compound  space group  case  theory  remark  result
TaCo2Ni  R-3m  (0001) surface, 6.2 Å film  DFT-HSE06  -  N(E) within ~0.2 eV of E_F 0.277 states/eV per atom; degree of spin polarisation around E_F 25.01 %; highest spin moment of any atom 1.493 μB
CaPt2Ga2  -  (100) surface slab, approximately 8 Å thick, indexed in the ordered unit cell, with Sr on the outermost Ca sites  DFT-HSE06  doubtful  N(E) within ~0.2 eV of E_F 0.374 states/eV per atom
BaAu2SnSb  #119  -  r2SCAN+D3(BJ)-ATM  -  N(E) within ~0.2 eV of E_F 0.339 states/eV per atom
Ti2Co  #139  -  DFT-PBEsol  -  N(E) within ~0.2 eV of E_F 0.884 states/eV per atom; avg. Fermi velocity v_F 2.743 10⁵ m/s; degree of spin polarisation around E_F 5.40 %; highest spin moment of any atom 0.289 μB
(100) Ta4W4Mo3 surface  #12  slab thickness = 14.3 Å  DFT-PBEsol  -  N(E) within ~0.2 eV of E_F 0.710 states/eV per atom
Ta2W  -  (001) surface slab, thickness ~10 Å, V replacing the outermost Ta atoms  HSEsol  -  N(E) within ~0.2 eV of E_F 0.935 states/eV per atom; degree of spin polarisation around E_F 20.93 %; highest spin moment of any atom 1.884 μB
Mg2Ga  R32  (10-10) surface, 4.6 Å film  DFT-HSE06  doubtful  N(E) within ~0.2 eV of E_F 0.365 states/eV per atom
NbCoNiAl  #216  -  PBEsol+SOC  -  N(E) within ~0.2 eV of E_F 0.994 states/eV per atom; highest spin moment of any atom 0.549 μB; maximum magnitude of the site-projected orbital moment 0.027 μB